Calculated properties

GGA-PBEsol gives MgCdHfGeO6 (R3) a hole mass (harmonic mean over directions) of 2.052 m_e.
PET-MAD-S 1.6+D3(BJ) (machine-learned potential) predicts that ordered Al1.5Ga0.5BN3 (P1) has a volume of 8.7 Å³ per atom.
GGA-PBE predicts that W2MoO9 (Cmmm) (+1.6% (100) biaxial strain) (remark: doubtful: the gap is so narrow that the bands may be inverted) has an electron effective mass of 0.23 electron masses.
GGA-PBE gives In2NP (Pmc2_1) a volume of 20.8 Å³ per atom.